Computed values

compound & space group & system & theory & remark & result \\
\hline
CoNi3Pd2 & P3m1 & - & hybrid DFT (HSE06) & - & DOS near E$_{F}$ (about ±0.2 eV) 0.336 states/eV per atom; spin polarization near E$_{F}$ -27.35 %; highest spin moment of any atom 2.013 Bohr magnetons \\
Ba1 Bi2 Cu2 & P4/nmm & - & OFR2 & doubtful & DOS near E$_{F}$ (about ±0.2 eV) 0.367 states/eV per atom \\
Cr7 Ta1 & I4/mmm & - & hybrid DFT (HSE06) & - & DOS near E$_{F}$ (about ±0.2 eV) 0.438 states/eV per atom \\
Nb3 Ti1 & P4/nmm & - & DFT (LDA) & - & DOS near E$_{F}$ (about ±0.2 eV) 1.661 states/eV per atom \\
ScSnTe & P4/nmm & - & PBEsol+SOC & - & DOS near E$_{F}$ (about ±0.2 eV) 0.512 states/eV per atom \\
BaN2 & I4/mmm & - & DFT (PBEsol) & - & DOS near E$_{F}$ (about ±0.2 eV) 0.564 states/eV per atom; average electron speed at the Fermi level 5.432 10⁵ m/s; Voigt–Reuss–Hill shear modulus 27.20 GPa; E$_{VRH}$ 71.74 GPa; elastic stiffness coefficient c$_{11}$ 85.39 GPa; elastic stiffness coefficient c$_{12}$ 64.91 GPa \\
B1 In2 Ir2 & Immm & at 1.5 GPa & DFT (r2SCAN) & - & DOS near E$_{F}$ (about ±0.2 eV) 0.299 states/eV per atom \\
Pd2 Sc1 Zn3 & P4mm & - & mBEEF & - & DOS near E$_{F}$ (about ±0.2 eV) 0.380 states/eV per atom \\
Cd1 O6 Pt1 Sn2 & Cmmm & - & DFT (PBEsol) & - & DOS near E$_{F}$ (about ±0.2 eV) 0.075 states/eV per atom \\
Al3 Ni2 Pd1 & P4/mmm & - & OFR2 & - & DOS near E$_{F}$ (about ±0.2 eV) 0.390 states/eV per atom \\
ordered Ti$_{0.5}$Zr$_{0.5}$Ni & Amm2 & - & HSEsol+SOC & - & DOS near E$_{F}$ (about ±0.2 eV) 0.414 states/eV per atom; average electron speed at the Fermi level 3.702 10⁵ m/s \\
Y5B & R-3m & - & OFR2 & doubtful: the average over energy may be far from the value at the Fermi level itself, and can even change the other way & DOS near E$_{F}$ (about ±0.2 eV) 1.349 states/eV per atom \\
S3 Se3 V1 Zr2 & P3m1 & - & LAK & - & DOS near E$_{F}$ (about ±0.2 eV) 0.195 states/eV per atom; spin polarization near E$_{F}$ 77.29 %; highest spin moment of any atom 1.465 Bohr magnetons \\
N2 V3 & R-3c & on the lattice of Nb3N2 & DFT (PBEsol) & - & DOS near E$_{F}$ (about ±0.2 eV) 0.955 states/eV per atom \\
ordered Hf$_{0.75}$Ti$_{0.25}$P & P3m1 & - & DFT (PBEsol) & - & DOS near E$_{F}$ (about ±0.2 eV) 0.274 states/eV per atom \\
Cu1 O1 Sc2 Zr1 & P4/mmm & - & WC & - & DOS near E$_{F}$ (about ±0.2 eV) 0.609 states/eV per atom \\